dried a-SiO$_{2}$ with strained, exposed Si atoms and 1.4 free OH groups per nm², C atom (bonded to 3 H and N; one of 6 alike) of intact adsorbed ZrCp(NMe2)3, areal coverage of 0.69 per square nanometer / PBEsol ΔSCF on r2SCAN+rVV10 geometries (remark: not checked against measurements; one small patch, and a learned potential made the glass; the surface is metastable, as it has a lower form; partly dissociated, with a bond stretched by over 18%; at best metastable, as a reacted form is lower) / core-level C 1s binding-energy shift (relative to C bonded to 3 H and N in gaseous ZrCp(NMe2)3) 0.83 eV
amorphous InGaZnO_x (In/Ga/Zn molar ratio 5/1/3), Ga atom (bonded to 5 O; to 4 O without the defect; 3.36 Å from the defect) at an O vacancy with one H 2.5 Å away (charge -1; as H on metal; the missing O was bonded to 2 In, 1 Ga and 1 Zn; the metals nearest to the vacant site are In at 1.8 Å, In at 1.9 Å, In at 2.7 Å, In at 3.3 Å and Ga at 3.6 Å) / LAK on r2SCAN geometries (remark: such values missed their lab check; a learned potential made the glass; it may ionize in a larger cell; metals trap two of the electrons, and in HSE06 such forms are almost never as stable as charge +1) / quadrupole coupling C_Q of ⁷¹Ga 11.1 MHz
ordered Sc$_{0.125}$Al$_{0.875}$N (Cm), Sr-for-Al substitution, ordered-alloy cell, site 2a, N coordination number 4, mean interatomic distance to these N atoms 1.91 Å / HSE06 (remark: the host's gap may be too narrow; not checked against measurements) / transition level above valence band (0/-1) 1.29 eV / transition level below conduction band (0/-1) 4.06 eV
Si-terminated bare CoSi$_{2}$(111) surface (outermost trilayer Si-Co-Si), surface Si atom (bonded to 3 Co, and to O of the adsorbate; 0.3 Å above the adsorbate-free surface's top heavy atom) beside intact adsorbed RuO4, areal coverage of 0.91 per square nanometer / PBEsol ΔSCF on r2SCAN+rVV10 geometries (remark: its lab check passed, but had no case like this; partly dissociated, with a bond stretched by over 18%; may be in another magnetic state; at best metastable, as a reacted form is lower; a bond of the surface opens) / core-level Si 2p3/2 binding energy (from the Fermi level, calibrated to one measured line) 99.50 eV / core-level Si 2p3/2 binding-energy shift (relative to the substrate's own line) -0.08 eV
gas-phase oxygen transfer Mo(EtCp)2 + N2O → MoO(EtCp)2 + N2 / r2SCAN-D4//ωB97X-D3(BJ) (remark: the same calculation in ωB97M-V missed its lab check on activation energies; a far lower saddle may exist) / activation enthalpy at 298 K (from separated reactants, triplet path) -23.8 kJ/mol
InGaZnO$_{4}$ (amorphous, surface OH: 6.9 nm⁻²), band of the O-H stretch of OH bonded to Ga and In (2 modes per cell) at the reacting site before the step O-H* + AlMe3 → O-AlMe2* + CH4, in-plane cell area of 1.2 nm² / rev-vdW-DF2 (remark: one small patch, and a learned potential made the glass) / mean length of the stretching bonds 0.974 Å
MgO (Fm-3m), B on Mg's site next to Ti on Mg's site, charge +3, Cs symmetry, local vibrational mode: the highest of 4 / r2SCAN (remark: its lab check passed, but had no case like this) / isotope shift of the harmonic wavenumber (¹⁰B in place of ¹¹B at the defect's B) 42.2 cm-1
Mo$_{3}$Al$_{8}$ (C2/m), Mo interstitial, β = 101° / PBEsol + transition-state theory with r2SCAN vibrations (remark: the same calculation in r2SCAN missed its lab check on diffusion in compounds; its lowest form is Mo on Al's site plus Al interstitial; a lower path may exist) / log10 of the defect's own diffusion coefficient in cm²/s at 300 °C (along a) -10.0
TiAl (titanium aluminide) (P4/mmm), free-standing (110) slab, 2.95 nm thick,, indices referred to the 4-atom cell, 21 layers, both surfaces Al-terminated, 300 K, current along [001] / r2SCAN (remark: not checked against measurements; magnetic here, unlike the bulk, perhaps spuriously; functionals differ widely on its moments) / ballistic conductance per width 21.6 G₀/nm / ballistic conductance per cross-sectional area 0.568 ×10¹⁵ S/m² / ratio to the bulk's ballistic conductance per area 0.799 / ratio to the bulk's conductivity (at the same constant relaxation time) 0.748 / share of the ballistic conductance in the majority spin channel 51 %
SOCl$_{2}$ on Ir(111) with one fcc-hollow O per four surface Ir atoms in a (2×2) arrangement, coverage 0.98 × 10¹⁴ cm⁻², molecular state / vdW-DF2 (remark: at best metastable, as a reacted form is lower in r2SCAN+rVV10) / shortest bond from adsorbate S to surface Ir 2.33 Å
wurtzite GaN (P63mc), Li on Ga's site next to interstitial Li, charge +1, spin 1, about Cs symmetry, nucleus: Li with 4 N at 1.96 to 2.15 Å, 1 Li at 2.09 Å and 3 Ga at 2.48 to 2.51 Å, part of the defect, 2.0 Å from the atom with the most spin / HSE06 / principal ⁷Li hyperfine value (smallest in size) 4.40 MHz / principal ⁷Li hyperfine value (middle in size) 5.43 MHz / principal ⁷Li hyperfine value (largest in size) 11.2 MHz
cubic gallium arsenide, As-on-Ga antisite defect neighboring a Ga-site vacancy, charge -2, spin 1/2, about Cs symmetry, nucleus: Ga with 4 As at 2.44 to 2.49 Å, 10.07 Å from the atom with the most spin / DD-PBE0 on HSE06 geometries / net spin on the atom (in its Voronoi cell) 0.009 electrons
pristine ($\bar{1}$11) facet of m-HfO$_{2}$, surface Hf atom (bonded to H and 6 O; 0.9 Å below the adsorbate-free surface's top heavy atom) beside intact adsorbed SiH(NMe2)3, areal coverage of 0.76 per square nanometer / r2SCAN ΔSCF on r2SCAN+rVV10 geometries (remark: its lab check passed, but had no case like this; less sure for a transition metal in a compound) / core-level Hf 4f7/2 binding-energy shift (relative to the substrate's own line) -0.33 eV / initial-state part of the Hf 4f7/2 shift (relative to the substrate's own line) -0.38 eV / final-state (screening) part of the Hf 4f7/2 shift (relative to the substrate's own line) 0.05 eV
first intermediate in the aqueous cleavage of the Si-N bond of Si(NH2)2(OH)-N(SiH3)2 (a cluster model of silicon nitride) by HF with HCl, 3 further explicit waters, etchant at 1 mol/L, its parts already together, associative path; at this point: adduct / B3LYP-D4/C-PCM / Si-N distance (bond to the leaving group) 1.757 Å / Si-F distance (new bond) 1.710 Å / angle between the new bond and the bond to the leaving group 96 degrees
initially clean Si(111)-(2×2) adatom–rest-atom surface after adsorption of 10.4 Br atoms per nm², surface area of 1.53 nm² per cell / r2SCAN+rVV10 (remark: a rebuilt layer, which a real surface needn't reach; from a provisional projection) / mean ICOHP of the intact back bonds to Si before the modification (lifted surface Si bonded to 1 Br of the added atoms) -4.29 eV / mean ICOHP of the intact back bonds to Si after the modification (lifted surface Si bonded to 1 Br of the added atoms) -4.82 eV
reaction HfCp2Cl2* → Hf(cyclo[CCHCHCHCH])CpCl2* + H* on Si-terminated HfSi(210) (axes b < c < a) / r2SCAN+rVV10//rev-vdW-DF2 (remark: this method puts whole depositions too far uphill; an adsorbate's ring lies on the surface, and has nearly left its metal) / reaction energy (each species adsorbed separately) 0.01 eV